Computed values

gaseous NiO2⁺, doublet, cation of: nickel dioxide
functional: ωB97M-V//ωB97X-D3(BJ)
remark: spin-contaminated
electronic energy of the sextet relative to the doublet: 0.15 eV

gaseous Mn(EtCp)2, name: bis(ethylcyclopentadienyl)manganese
functional: ωB97M-V//ωB97X-D3(BJ)
remark: a ground state's spin is unsure
electronic energy of the sextet relative to the doublet: 0.11 eV

gaseous Mo(EtCp)(CO), name: carbonyl(ethylcyclopentadienyl)molybdenum
functional: ωB97M-V//ωB97X-D3(BJ)
electronic energy of the sextet relative to the doublet: 0.16 eV
quartet–doublet electronic energy gap (E_Q − E_D): 0.27 eV